* (012)-oriented La7ScTa8O8N16 surface (P1, no. 1): r2SCAN surface energy per unit area 1.40 J/m²
* (001)-oriented GdAl4 surface (Imma, no. 74): r2SCAN surface energy per unit area 1.26 J/m²
* (103)-oriented Cu2AlBSe4 surface (I-4, no. 82): r2SCAN surface energy per unit area 0.52 J/m²
* Sc2Pd2In (P42/mnm), (101) surface: r2SCAN surface energy per unit area 1.24 J/m²
* Fe10OF19 (Amm2), (001) surface: r²SCAN+U surface energy per unit area 0.67 J/m²
* (101)-oriented BaAl2Ge2 surface (Pnma, no. 62): r2SCAN surface energy per unit area 0.82 J/m²
* (0001)-oriented Ti3GeC2 MAX phase surface: r2SCAN surface energy per unit area 2.44 J/m²
* (110)-oriented Sc2S surface (P4/nmm, no. 129): r²SCAN+rVV10 surface energy per unit area 1.06 J/m²